Computed values

rhombohedral magnesium zirconium trioxide (0001) surface (space group #148) / r²SCAN (remark: about 1.3 eV more on a face of like energy) / semilocal ionisation energy: 6.06 eV / semilocal electron affinity: 0.96 eV
CGaTi$_{2}$ MAX phase (10$\bar{1}$0) surface (space group #194) / GGA-PBEsol / surface energy: 2.15 J/m²